First-principles data

* V$_2$MoFe in P4/mmm: vdW-DF2 mean density of states in a window of roughly ±0.4 eV centred on E$_F$ 0.935 states/eV per atom
* SrBiAs in Cmcm: rVV10 (remark: doubtful) mean density of states in a window of roughly ±0.4 eV centred on E$_F$ 0.367 states/eV per atom